Q: What does transition-state theory on r²SCAN+rVV10 give for the reaction Hf(OtBu)4 → C16H35HfO4* + H* (by C-H scission; Hf(OtBu)4 = tetrakis(tert-butoxo)hafnium) at a full inhibitor layer of bis(dimethylamino)dimethylsilane (bound by SiMe2(NMe2)2 → SiC4H12N* + C2H6N*; 1.3 per nm²), less one molecule per cell, on clean W(110) (supercell area 1.48 nm², p_gas = 10 Pa) (remark: not checked against measurements; with estimated vibrations)?
A: The log10(k_rev/s⁻¹) at 250 °C is 1.1 and the decadic logarithm of the reaction probability per incident molecule at 250 °C is -3.8.

Task: estimate the transition-state theory on rev-vdW-DF2//r²SCAN+rVV10 result for the reaction Ru(EtCp)2 → C14H17Ru* + H* (by C-H scission, on the surface's metal atoms; Ru(EtCp)2 = bis(ethylcyclopentadienyl)ruthenium) at a full inhibitor layer of acetylacetone (enol) (bound by Hacac → C5H7O2* + ½ H2; 3.4 per nm²), less one molecule per cell, on clean TiN (100) facet (supercell area 1.78 nm², p_gas = 10 Pa) (remark: not checked against measurements; a product has no bond to the surface, and might desorb; its electronic state is in doubt; with estimated vibrations).
Answer: log10(k_rev/s⁻¹) at 250 °C 9.1

Task: estimate the transition-state theory on rev-vdW-DF2//r²SCAN+rVV10 result for the reaction Ru(tmm)(CO)3 → C7H5O3Ru* + H* (by C-H scission; Ru(tmm)(CO)3 = tricarbonyl(trimethylenemethane)ruthenium) at a full inhibitor layer of methanethiol (bound by MeSH → CH3S* + ½ H2; 6.3 per nm²), less one molecule per cell, on bare Ru(0001) (1.57 nm² cell, gas at 10 Pa) (remark: not checked against measurements; an unconfirmed saddle; other bonds change too; the inhibitors move aside, over an unknown barrier; with estimated vibrations).
Answer: log10(k_rev/s⁻¹) at 250 °C 6.9